Calculated properties

formula	space group	case	functional	remark	result
monoclinic Al4Ag2La3 (110)	No. 12	8.5 Å thick film	DFT (PBEsol)	-	vacuum work function 3.4 eV
tetragonal La5Ca	No. 123	-	r²SCAN+SOC	doubtful: it includes the strain energy of another functional's geometry	enthalpy of formation 0.0 eV/atom
orthorhombic Bi5Ba (100)	No. 71	7.6 Å thick film	DFT (PBEsol)	doubtful: the cell's symmetry or starting geometry may have kept it from a lower structure	specific surface energy 0.4 J/m^2
monoclinic Ta2FeS6	No. 12	-	hybrid DFT (HSE06)	doubtful: it includes the strain energy of another functional's geometry	enthalpy of formation -0.9 eV/atom
cubic ZnCoY2	No. 225	Zn_Y^0 center, 32-atom simulation cell, with respect to the elemental phases	optB88-vdW	doubtful: it includes the strain energy of another functional's geometry	formation energy E_f 1.2 eV
trigonal RhAgRb2Cl6	No. 164	-	r²SCAN+D3(BJ)-ATM	-	average volume per atom 27 Å³ per atom
tetragonal PtCo4Ru2GeSi4	No. 107	-	DFT (PBEsol)	-	density of electronic states g(E) within roughly 0.4 eV on either side of the Fermi level 0.679 states/eV per atom; spin polarization near the Fermi level -7.78 %; maximum local spin moment 0.627 μ_B; mixing enthalpy with respect to P4mm RuCo2GeSi2 and P4mm RuCo2PtSi2 -23.41 meV atom⁻¹
orthorhombic AlMnF5	No. 63	-	r²SCAN+rVV10	-	calculated maximum bandgap in the neighbourhood of the Fermi energy 3.715 eV; calculated occupied-unoccupied gap 3.715 eV
GaAl5P3As3	Pm	neutral Ga-on-Al antisite (site 2 of 5), 24-atom cell, from the pure elements	DFT (PBEsol)	-	formation energy E_f 0.3 eV
orthorhombic CoHfGe	No. 62	-	HISS	-	calculated band gap Eg 0.0 eV
wurtz-stannite CdCu2SiSe4	-	C_Se center (site 2 of 3), substituted fraction x = 1/16	r²SCAN+D3(BJ)	doubtful	total spin magnetic moment of the cell 0.060 μ_B
monoclinic KAsF6 (010)	No. 12	7.7 Å thick film	DFT (PBEsol)	-	ionization potential (IP) 9.8 eV
Mg2SeTe	R-3m	-	DFT (PBEsol)	-	elastic constant C13 33.12 GPa; elastic constant C33 104.3 GPa; elastic constant C44 39.03 GPa; isotropic Poisson ratio (VRH) 0.229; polycrystalline longitudinal sound velocity 4.810 km s⁻¹; S-wave velocity of the polycrystalline material 2.851 km s⁻¹
rhombohedral BaCN2	-	B_C center, substituted fraction x = 1/12	DFT (r2SCAN)	-	total spin magnetic moment of the cell 1 μ_B; maximum local spin moment 0.264 μ_B
Ti2Fe3Sb2	R3m	As substituting for Sb (13-fold site), 1 in 8	DFT (LDA)	-	calculated maximum bandgap in the neighbourhood of the Fermi energy 0.629 eV; calculated occupied-unoccupied gap 0.629 eV
half-Heusler IrTaGe (110)	-	10.5 Å thick film	HSE12s	doubtful	vacuum work function 4.5 eV